We ran PET-OMat-S (machine-learned potential) on AgSc2In in #123 and found that its enthalpy of formation is -0.4 eV per atom.